{"compound": "CoVO3", "space_group": "P-1", "system": "at 600 K", "method": "r2SCAN+U", "cutoff frequency for 50% of the phonon heat transport [cm^-1]": 85, "cutoff frequency for 90% of the phonon heat transport [cm^-1]": 257}
{"compound": "MgSnN2", "space_group": "Pna21", "system": "at 300 K", "method": "r2SCAN", "cutoff frequency for 50% of the phonon heat transport [cm^-1]": 64, "cutoff frequency for 90% of the phonon heat transport [cm^-1]": 132}
{"compound": "YTaO4", "space_group": "No. 14", "system": "positive charge carriers (holes)", "method": "r2SCAN+SOC", "S at carrier concentration 1e+18 cm⁻³ and T = 900 K [μV/K]": 775, "S at carrier concentration 1e+19 cm⁻³ and T = 900 K [μV/K]": 577, "S at carrier concentration 1e+20 cm⁻³ and T = 900 K [μV/K]": 379, "S at carrier concentration 1e+21 cm⁻³ and T = 900 K [μV/K]": 185}
{"compound": "Ca2BiInO6", "space_group": "No. 14", "method": "r2SCAN", "ion-clamped dielectric constant": 4.65, "phonon contribution to the static permittivity": 18.1, "refractive index": 2.16, "linear birefringence": 0.023, "reflectance R (hν < E_g)": 0.134, "electronic polarizability volume [Å³ per formula unit]": 17.3}
{"compound": "SrV2SiO8", "space_group": "No. 147", "method": "r2SCAN", "E_form [eV atom⁻¹]": -2.82}
{"compound": "Ca3InN3", "space_group": "No. 63", "system": "at 600 K", "method": "r2SCAN", "cubic anharmonic force as a percentage of the harmonic force at classical thermal displacements": 24, "percentage of the inverse lifetime of heat-carrying phonons due to four-phonon collisions": 12, "percentage contribution of tunneling to thermal conductivity": 16}
{"compound": "SrCdGe", "space_group": "Pnma", "method": "HSE06+SOC", "σ/τ (undoped, 300 K) [×10¹⁸ per Ω m s]": 17, "σ/τ (undoped, 600 K) [×10¹⁸ per Ω m s]": 20, "σ/τ (undoped, 900 K) [×10¹⁸ per Ω m s]": 26}
{"compound": "KYO2", "space_group": "R-3m", "method": "r2SCAN", "K-projected mean phonon frequency [cm^-1]": 145, "Y-projected mean phonon frequency [cm^-1]": 193, "O-projected mean phonon frequency [cm^-1]": 360}
{"compound": "Ag2CdSnTe4", "space_group": "I-42m", "system": "at 300 K", "method": "r2SCAN+rVV10", "median mean free path of heat-carrying phonons [nm]": 18, "median group velocity of heat-carrying phonons [km s⁻¹]": 1.4, "median phonon lifetime (heat-carrying modes) [ps]": 11}
{"compound": "Ba4OCl6", "space_group": "P63mc", "system": "electrons", "method": "r2SCAN+SOC", "peak τ-scaled power factor σS²/τ at 300 K [×10¹⁰ W/(m K² s)]": 8.8, "peak τ-scaled power factor σS²/τ at 600 K [×10¹⁰ W/(m K² s)]": 22, "peak τ-scaled power factor σS²/τ at 900 K [×10¹⁰ W/(m K² s)]": 30}
{"compound": "L12 LaPd3", "space_group": "Pm-3m", "method": "r2SCAN", "F_vib including zero-point energy at 50 K [meV per atom]": 19, "F_vib including zero-point energy at 100 K [meV per atom]": 13, "F_vib including zero-point energy at 200 K [meV per atom]": -14, "F_vib including zero-point energy at 298 K [meV per atom]": -53, "F_vib including zero-point energy at 600 K [meV per atom]": -217, "F_vib including zero-point energy at 1000 K [meV per atom]": -494}
{"compound": "Sr6Co5O15", "space_group": "No. 5", "method": "r2SCAN+U", "mean Sr on-site force constant [N/m]": 118, "mean Co on-site force constant [N/m]": 492, "mean O on-site force constant [N/m]": 192}